| Compound | Space group | Method | Result |
|---|---|---|---|
| GaPt₄La₂Sb₃ | P4̄m2, No. 115 | r2SCAN | absolute value of the nuclear quadrupole coupling constant of gallium 19.9 MHz; highest Ga NQR frequency 9.93 MHz |
| Sn₃Pd₂RhScLa₂ | Amm2, No. 38 | r2SCAN | absolute value of the nuclear quadrupole coupling constant of scandium 3.95 MHz; highest Sc NQR frequency 0.844 MHz; V_zz at the Rh nucleus -2.74 ×10²¹ V/m²; asymmetry parameter of the electric field gradient at Rh 0.77; V_zz at the Pd nucleus 16.9 ×10²¹ V/m²; asymmetry parameter of the electric field gradient at Pd 0.14 |